First-principles data

## InMnHf₂(001) surface (space group P4/mmm)
r2SCAN results
surface formation energy: 1.4 J m⁻²

## NiMnLiGe(331) surface (space group F4̄3m)
r2SCAN results
surface formation energy: 1.3 J m⁻²